Computed values

Crystal & System & Theory & Remark & Oxygen-17 quadrupolar coupling C_Q [MHz] & Electric field gradient asymmetry parameter \\
\hline
amorphous InGaZnO4 of low density (5.53 g/cm³) & O atom (neighbours Zn at 1.88 Å (which has 3 O), Zn at 1.93 Å (4 O), In at 2.01 Å (4 O); 3.39 Å from the defect) at an O vacancy (charge +2; the missing O was bonded to 2 In and 1 Zn; nearest metals Zn at 2.8 Å, In at 2.9 Å, Zn at 3.2 Å, In at 3.3 Å and Ga at 3.6 Å) & r²SCAN & such values missed their lab check; a learned potential made the glass; the sign means little, as η is near 1 & 3.72 & 0.98 \\